GaClBrI (P21/m) by PET-MAD-S 1.6+D3(BJ) (machine-learned potential) => bulk modulus 7 GPa
Ga3Al4P6Bi (#160) by PET-MAD-S 1.6 (machine-learned potential) => bulk modulus 73 GPa